Within SevenNet-l3i5 (machine-learned potential), La₂Rh₂In (100) (P4/mbm, #127) (7.6 Å film) is found to have a surface formation energy of 0.71 J m-2.